{"compound": "orthorhombic Hf0.5Zr0.5O2(100) on amorphous SiO2", "system": "added Al atom (bonded to 5 O at 1.81 to 1.87 Å; 1.9 Å into the orthorhombic Hf0.5Zr0.5O2 from the interface) at an O vacancy with 2 Al in place of Zr and Hf beside it (charge 0; 1.2 Å into the orthorhombic Hf0.5Zr0.5O2 from the interface) in a stack", "method": "PBEsol ΔSCF on HSE06 geometries", "remark": "atoms' shifts narrowly missed their lab check; one small model of the interface; the alloy is an ordered stand-in", "core-level Al 2p binding energy (from the valence band maximum of orthorhombic Hf0.5Zr0.5O2, calibrated to one measured line) [eV]": 72.76}
{"compound": "TiN(001)/a-Al2O3/TiN(001) stack with 5.2 extra O atoms per nm²", "system": "Al atom (bonded to 4 O at 1.70 to 1.79 Å; bonded to the added O; 2.8 Å into the amorphous Al2O3 from the electrode's outer plane) at interstitial O (1.7 Å into the amorphous Al2O3 from the electrode's outer plane) in a stack", "method": "r²SCAN ΔSCF", "remark": "atoms' shifts narrowly missed their lab check; one small model of the interface; the stack has a lower, rebuilt form; includes a wider rearrangement of the stack; atoms move off their sites; the oxide's binding energies are probably too high", "Al 2p BE (vs. E_F, calibrated to one measured line) [eV]": 73.37}